DFT results

rev-vdW-DF2 predicts that the elementary step COOH* + * → COH* + O* on Ir(100) (remark: not checked against measurements) has a reaction energy (each species adsorbed separately) of 0.21 eV.